First-principles data

## MeCHO adsorbed on amorphous Al2O3 with 7.2 OH per nm², not dissociated, surface concentration 0.90E14 cm-2
ωB97M-V//r2SCAN+rVV10 results
remark: not checked against measurements; one small patch, and a learned potential made the glass; the surface is metastable, as it has a lower form; at best metastable, as a reacted form is lower in r2SCAN+rVV10
adsorption energy (negative if bound): -1.08 eV

## (bis(trimethylsilyl)amido)diethylindium adsorbed on α-cristobalite SiO2(101) with 4.9 single silanols per nm², not dissociated, surface concentration 0.61E14 cm-2
r2SCAN+rVV10 results
remark: this method missed its lab check
adsorption energy (negative if bound): -1.19 eV